Computed values

Ca2ZrBe4Si2 in P-3m1, no spin by r2SCAN => G 56 GPa, elastic modulus 135 GPa
Ca1 N2 Sr1 in C2/m by r2SCAN => G 34 GPa, elastic modulus 84 GPa
Cd1 Mg2 Sb2 in Cm by r2SCAN+rVV10 => G 12 GPa, elastic modulus 34 GPa
MAX-phase Ti$_2$GaC by r2SCAN => G 119 GPa, elastic modulus 283 GPa
LiVSi$_2$O$_6$ clinopyroxene in C2/c by PBE => G 64 GPa, elastic modulus 162 GPa
In2 S1 Te1 in Pmmn by r2SCAN+rVV10 => G 13 GPa, elastic modulus 32 GPa
Cr1 Cs2 F6 V1 in I4/mmm by r2SCAN+U => G 30 GPa, elastic modulus 75 GPa
Be1 Hf1 Rh6 Sc1 in F-43m by r2SCAN => G 94 GPa, elastic modulus 247 GPa
SrCu2As2 in I4/mmm by r2SCAN => G 35 GPa, elastic modulus 91 GPa
As1 Os2 Sb1 Te2 in P2$_1$ by r2SCAN => G 93 GPa, elastic modulus 227 GPa
Heusler Ru$_2$TiSi by PBE => G 131.8 GPa, elastic modulus 336 GPa
B7 Co5 Ni3 in Pmm2 by r2SCAN => G 136.5 GPa, elastic modulus 352 GPa
K1 Mg1 Na1 Te2 in Pbcm by PBE => G 7.4 GPa, elastic modulus 19 GPa
CaMoO4 in Cmcm by r2SCAN => G 23 GPa, elastic modulus 60 GPa; vs lab value: CaMoO4 (I41/a): shear modulus 40 GPa, Young's modulus 103 GPa
Cs2NaGdP2 in Ibam by r2SCAN => G 11 GPa, elastic modulus 29 GPa
F3 Ir1 in R-3c by r2SCAN => G 30 GPa, elastic modulus 78 GPa
Ba1 Ge2 Ra3 in P2$_1$/m by r2SCAN+rVV10 => G 12 GPa, elastic modulus 31 GPa
rock salt LuSe by r2SCAN => G 32 GPa, elastic modulus 87 GPa
ThTi2O6 in C2/m by r2SCAN => G 69 GPa, elastic modulus 182 GPa
NaLi2LuP2 in P-3m1 by r2SCAN => G 45 GPa, elastic modulus 101 GPa
Li2NiAl2O5 in Cm by r2SCAN => G 124 GPa, elastic modulus 301 GPa
LaIr4PbB4 in F222 by r2SCAN => G 55 GPa, elastic modulus 151 GPa
Ir2 La2 P3 Pt2 in I-4m2 by r2SCAN => G 77 GPa, elastic modulus 199 GPa
B1 Be2 Li1 Mg2 in R-3m by r2SCAN => G 37 GPa, elastic modulus 88 GPa